1. hexagonal Au$_3$Co$_2$Ti$_3$ (P$\bar{6}$2m), Cu$_\text{Au}$ center, 1 of 9 replaced: PBEsol ΔE$_{sub}$ 0.5 eV
2. ZrNi5Pt3 (Imm2): r2SCAN heat of formation -0.4 eV/atom
3. tetragonal CaSrGe (P4/nmm): PBEsol bulk modulus B 33 GPa
4. rhombohedral TiAg$_3$F$_7$ (R3m): PBEsol calculated maximum gap around the Fermi energy 1.367 eV, calculated occupied-unoccupied gap 1.367 eV